Na4CdO3 (Imm2) was studied in r2SCAN+rVV10, where its total magnetic moment per atom equals 0.00 μB/atom.

ZrOsB2 (Pnma) was studied in r2SCAN, where its total magnetic moment per atom equals 0.00 μB/atom.

GaHf2O4 (P1) was studied in r2SCAN, where its V/N equals 13.0 Å³/atom.

NaCa6Ni3O12 (C2) was studied in r2SCANh, where its formation energy equals -2.31 eV atom⁻¹.